DFT results

r2SCAN run on L12 Fe3Ga, +1% biaxial strain in the (001) plane (remark: without LO-TO splitting) finished: highest zone-center phonon frequency = 311 cm⁻¹
HSE06 run on Hg3SSe2 (space group Cc) finished: volume = 28.3 Å³ per atom